collision theory for hard spheres 5 Å across run on gas-phase oxidative addition IrCp(CO) + HBr → IrHCpBr(CO) (remark: not checked against measurements; no saddle was found, and the real rate may be far lower; needs a change of spin, so may be far slower; another path, which needs no crossing of spins, may set the rate; may be far slower at low pressure) finished: decadic logarithm of an upper limit on the high-pressure rate constant k∞ (cm³ molecule⁻¹ s⁻¹) on the singlet potential energy surface at 100 °C = -9.6, decadic logarithm of an upper limit on the high-pressure rate constant k∞ (cm³ molecule⁻¹ s⁻¹) on the singlet potential energy surface at 200 °C = -9.5, decadic logarithm of an upper limit on the high-pressure rate constant k∞ (cm³ molecule⁻¹ s⁻¹) on the singlet potential energy surface at 300 °C = -9.5, decadic logarithm of an upper limit on the high-pressure rate constant k∞ (cm³ molecule⁻¹ s⁻¹) on the singlet potential energy surface at 400 °C = -9.4